Simulation summary

Crystal & System & Method & Remark & Result \\
\hline
[Y(C2O4)(H2O)7]⁺(aq) & tricapped trigonal prismatic, singlet, ligand bound by 2 carboxyl O; ligand, in any protonation state: oxalate & ωB97M-V/SMD//B3LYP-D4 with no outer waters & - & HOMO energy -9.694 eV; LUMO energy (may be a diffuse state) 0.408 eV; continuum solvation energy -610.4 kJ/mol; dipole moment (about the center of mass) 32.29 D \\
Mg_Si substitutional defect at the Σ11 (113) symmetric [1-10]-tilt grain boundary in fluorite CoSi2 & one solute atom per 0.94 nm² & RPBE & not checked against measurements & segregation energy from a substitutional site in bulk CoSi2 (negative if bound) (most stable site) -1.02 eV \\